{"compound": "the reaction Ru(C6H6)(tmm)(g) + 10/3 HCHO(g) → Ru(s) + 5 C2H2(g) + 10/3 CO(g) + 13/3 H2(g)", "system": "tmm: trimethylenemethane", "method": "ωB97M(2) with measured sublimation enthalpies", "remark": "the same calculation in ωB97M-V missed its lab check", "reaction enthalpy at 298 K [eV]": 9.58}
{"compound": "hydroxylated m-HfO2(-111) with 2.3 terminal and 2.3 bridging OH groups per nm²", "system": "reaction O-MoF5* + H2O → O-MoF4(OH)* + HF (co-reactant's ligand exchange; following O-H* + MoF6 → O-MoF5* + HF; the grafted Mo is bonded to two O of the surface), in-plane supercell area 1.31 nm²", "method": "r2SCAN+rVV10", "remark": "this method missed its lab check on barriers; a higher saddle may lie on the way; the barrier may be largely the molecule's release from another site; the reference surface relaxed to a lower form", "activation barrier (from the adsorbed state) [eV]": 1.92, "transition-state energy (relative to the separated reactants) [eV]": 0.45, "reverse barrier (from the adsorbed products) [eV]": 0.88}
{"compound": "InGaZnO4", "space_group": "P2/m", "system": "Sn on Ga's site next to a vacancy of Zn, Ga and Zn ordered in rows, charge 0, spin 1/2, about C1 symmetry, nucleus: Ga with 5 O at 1.86 to 2.18 Å, 4.46 Å from the atom with the most spin", "method": "DFT-HSE06", "remark": "this charge is never the stable one; the isotropic part lacks core polarization", "principal ⁶⁹Ga hyperfine value (smallest in size) [MHz]": -5.42, "principal ⁶⁹Ga hyperfine value (middle in size) [MHz]": -6.44, "principal ⁶⁹Ga hyperfine value (largest in size) [MHz]": -6.66}
{"compound": "SiO2 on Si0.75Ge0.25(001) strained to Si", "system": "Si atom (bonded to 3 O at 1.58 to 1.59 Å and 1 F at 1.67 Å; bonded to the added F; 3.5 Å into the amorphous SiO2 from the interface) at an O vacancy with added F (charge +1; 1.8 Å into the amorphous SiO2 from the interface) in a stack", "method": "HSE06 ΔSCF", "remark": "atoms' shifts narrowly missed their lab check; one small model of the interface; the alloy is an ordered stand-in; the frozen core made Si's shifts 12% too large in test molecules; includes this model's interface dipole", "core-level Si 2p binding-energy shift (relative to the mean line inside the Si0.75Ge0.25 without the defect) [eV]": 5.50}
{"compound": "W2C", "space_group": "P-31m", "system": "vacancy-mediated migration of Mo, on the W sublattice, in a pair with one W vacancy", "method": "PBEsol on r2SCAN geometries", "remark": "the same calculation in r2SCAN missed its lab check", "activation energy of diffusion at a fixed vacancy concentration [eV]": 2.78}
{"compound": "amorphous Ga2O3", "system": "H atom (of a hydroxyl; nearest O at 0.972 and 2.12 Å; its O has Ga at 1.92 Å (which has 5 O), Ga at 1.99 Å (6 O)) at interstitial H (charge -1; as a hydroxyl; nearest metals Ga at 2.3 Å, Ga at 2.5 Å, Ga at 2.6 Å, Ga at 2.9 Å and Ga at 3.2 Å)", "method": "HSE06 on r2SCAN geometries", "remark": "such values missed their lab check, which had only other elements; a learned potential made the glass; metals trap two of the electrons, and in HSE06 such forms are almost never as stable as charge +1; includes a lasting rearrangement of the glass", "quadrupole coupling C_Q of ²H [MHz]": 0.277, "field-gradient asymmetry η": 0.06}
{"compound": "gaseous SiHFCl", "system": "name: chlorofluorosilyl radical", "method": "B2GP-PLYP-D3(BJ)//ωB97X-D3(BJ)", "remark": "not checked against measurements", "vertical ionization energy [eV]": 9.25, "vertical electron affinity [eV]": 1.16, "anion vertical detachment energy [eV]": 2.67}
{"compound": "Ti substituting for one Al atom in the top layer of Al/Ru-terminated RuAl(110)", "method": "BEEF-vdW on rescaled rev-vdW-DF2 geometries", "remark": "the same calculation in rev-vdW-DF2 missed its lab check on pure metals", "substitution energy (Ti taken from solid Ti, Al returned to solid Al) [eV]": -0.27, "segregation energy (from the like site 4.2 Å deep, negative if this site is favored) [eV]": 0.28}
{"compound": "beta-Si3N4", "space_group": "P63/m", "system": "interstitial B", "method": "DFT-r2SCAN", "remark": "the spin is unsure; a lower state may be missing; the guest may have taken a host atom's site", "unpaired electrons (charge +1)": 0.0, "unpaired electrons (charge 0)": 1, "local moment on the B atom (charge 0, in its PAW sphere) [μB]": 0.00}
{"compound": "amorphous Al2O3 with 7.2 OH per nm²", "system": "isopropanol adsorbed, 1.11 nm² cell, gas at 10 Pa", "method": "transition-state theory on r2SCAN+rVV10", "remark": "not checked against measurements; one patch of a glass that a learned potential made; the slab has a lower form", "log10 of the equilibrium fractional coverage by the intact molecule, ignoring reactions (250 °C)": -2.0}
{"compound": "a-SiO2", "system": "reaction Si-O + HCl → Si-Cl + H-O of one molecule with one Si-O bond, single reaction site picked for a low TS: breaking bond 1.63 Å, first shell of attacked Si 4 O, first shell of leaving O 2 Si, angle at leaving atom 122°", "method": "r2SCAN+rVV10", "remark": "a learned potential made the glass; the highest of 2 saddles", "calculated gap of the cell at Γ (at the transition state) [eV]": 5.15}
{"compound": "amorphous In-Ga oxide (In:Ga = 2:1)", "system": "O atom (bonded to 1 In and 3 Ga; 3.07 Å from the defect) at interstitial H (charge +1; as a hydroxyl; nearest metals Ga at 2.5 Å, Ga at 2.6 Å, Ga at 2.6 Å, In at 2.8 Å and In at 2.9 Å)", "method": "DFT-r2SCAN", "remark": "such values missed their lab check; a learned potential made the glass", "quadrupole coupling C_Q of ¹⁷O [MHz]": 2.43, "field-gradient asymmetry η": 0.31}
{"compound": "elementary step HCO* → CH* + O* on O-covered Rh(111) with 7.9 preadsorbed O atoms per nm²", "system": "slab cell with a surface area of 1.01 nm²", "method": "rev-vdW-DF2", "remark": "the layer rearranges into a higher form than its reference, and a lower one may exist; the search may have missed a lower arrangement of the layer", "C-O distance in the transition state (breaking bond) [Å]": 1.92, "magnitude of the transition state's imaginary frequency (rigid slab) [cm-1]": 485, "net Bader charge on the adsorbate in the transition state [e]": -0.67, "zero-point correction to the forward barrier [eV]": -0.05}
{"compound": "NH3 + Cl → NH2 + HCl reaction with all species adsorbed on Al/Rh-terminated RhAl(110)", "method": "harmonic transition-state theory on rev-vdW-DF2", "remark": "this method missed its lab check on barriers; only an estimate, as no saddle converged", "log10 of the forward rate constant in s⁻¹ (200 °C, per site at unit coverages)": -2.1, "log10 of the forward rate constant in s⁻¹ (300 °C, per site at unit coverages)": 0.4, "log10 of the forward rate constant in s⁻¹ (400 °C, per site at unit coverages)": 2.1, "log10 of the backward rate constant in s⁻¹ (300 °C, per site at unit coverages)": 10.8}
{"compound": "Pt", "space_group": "Fm-3m", "system": "Cl bound to a monovacancy", "method": "DFT-r2SCAN", "remark": "not checked against measurements; run without spin, though r2SCAN would give the crystal moments; the small cell strains the interstitial, raising its energy", "log10 of the vacancies per host atom needed to trap half of the Cl (100 °C)": -45.6, "log10 of the vacancies per host atom needed to trap half of the Cl (400 °C)": -25.9, "log10 of the vacancies per host atom needed to trap half of the Cl (800 °C)": -16.8}
{"compound": "decomposition of adsorbed SiCl3OCH(CH2N(CH3)2)(CH3) to adsorbed SiCl2OCH(CH2N(CH3)2)(CH3) and adsorbed Cl over Ni-terminated δ-Ni2Si(100) (indexed with b < a < c)", "method": "harmonic transition-state theory on rev-vdW-DF2", "remark": "this method missed its lab check on barriers; it probably has a faster way to split; DFT didn't follow the whole path", "log10 of the forward rate constant in s⁻¹ (200 °C)": 9.5, "log10 of the forward rate constant in s⁻¹ (300 °C)": 10.0, "log10 of the forward rate constant in s⁻¹ (400 °C)": 10.3, "log10 of the backward rate constant in s⁻¹ (300 °C, per site at unit coverages)": -2.3, "log10 of the reaction probability per collision from the gas (300 °C)": 0.0}